DFT results

## LaInZnTe3 (space group P21/m)
PET-MAD-S 1.6 (machine-learned potential) results
K_0: 19 GPa

## ScHfP₂ (space group R3̄m, No. 166)
PET-MAD-S 1.6 (machine-learned potential) results
K_0: 113 GPa